Crystal; Symmetry; System; Functional; Remark; Formation energy per atom [eV/atom]; observed
PtPI; P3m1; sheet, 1 layer; PBE+D3(BJ); -; -0.05; -
chalcopyrite CdGeP2; -; -; vdW-DF-cx; -; -0.05; formation enthalpy -0.252 eV/atom
trigonal HfSeTe; No. 156; -; PET-MAD-S 1.6 (machine-learned potential); doubtful: it includes the strain energy of another functional's geometry; -1.25; -
tetragonal Ti4Zr4N5; No. 115; -; DFT-LDA; doubtful: it includes the strain energy of another functional's geometry; -1.65; -
Si3GeO8; P1; -; DFT (PBEsol); -; -2.51; -
monoclinic ZrHf2Se6; No. 12; two-dimensional crystal, 1L nanosheet; PBE+D3(BJ); -; -1.22; -
monoclinic La2SrS2Se2; No. 9; -; PBE+D3(BJ); -; -2.33; -
monoclinic TaSSe; No. 11; -; r2SCAN+D3(BJ); doubtful: it includes the strain energy of another functional's geometry; -1.07; -